First-principles data

compound  symmetry  system  theory  vacuum work function [eV]
Ca2AlSi  Amm2  (010) surface, 15.5 Å film  r2SCAN+D3(BJ)-ATM  3.40